monoclinic hafnium oxide, As substituting for Hf, charge -2, spin 1/2, about C1 symmetry, nucleus: O with 3 Hf at 2.05 to 2.15 Å, 2.95 Å from the atom with the most spin by r²SCAN on HSE06 geometries (remark: this charge is never the stable one) => ¹⁷O quadrupole coupling constant 0.89 MHz, net spin within the atom's Voronoi cell 0.020 electrons
alpha-quartz SiO2 in P3221, N on O's site next to interstitial F, charge +1, spin 1/2, about C1 symmetry, nucleus: O with 2 Si at 1.58 to 1.64 Å, 2.68 Å from the atom with the most spin by r²SCAN on HSE06 geometries => ¹⁷O quadrupole coupling constant -5.22 MHz, net spin within the atom's Voronoi cell 0.025 electrons
monoclinic IGZO in P2/m, monoclinic, F in an interstitial position, Ga and Zn ordered in rows, charge +2, spin 3/2, about Cs symmetry, nucleus: O with 2 Ga at 1.84 to 2.09 Å and 1 Zn at 2.24 Å, 5.75 Å from the atom with the most spin, mean of 2 alike by r²SCAN on HSE06 geometries => ¹⁷O quadrupole coupling constant -6.59 MHz, net spin within the atom's Voronoi cell 0.500 electrons
corundum (alumina), C-N pair (C_O–N_O), charge 0, spin 1/2, about C1 symmetry, nucleus: O with 3 Al at 1.79 to 1.86 Å, 2.56 Å from the atom with the most spin by r²SCAN on HSE06 geometries => ¹⁷O quadrupole coupling constant 1.85 MHz, net spin within the atom's Voronoi cell 0.043 electrons
wurtzite ZnO in P63mc, Cu on Zn's site next to a vacancy of Zn, charge -1, spin 1, about Cs symmetry, nucleus: O with 1 Cu at 1.91 Å and 3 Zn at 2.01 to 2.03 Å, 1.91 Å from the atom with the most spin, mean of 2 alike by r²SCAN on HSE06 geometries => ¹⁷O quadrupole coupling constant -3.16 MHz, net spin within the atom's Voronoi cell 0.186 electrons
baddeleyite (zirconia), Fe substituting for Zr, charge 0, spin 2, about C1 symmetry, nucleus: O with 1 Fe at 1.82 Å and 2 Zr at 2.15 to 2.20 Å, 1.82 Å from the atom with the most spin by r²SCAN on HSE06 geometries (remark: the ground state is unsure) => ¹⁷O quadrupole coupling constant -5.00 MHz, net spin within the atom's Voronoi cell 0.111 electrons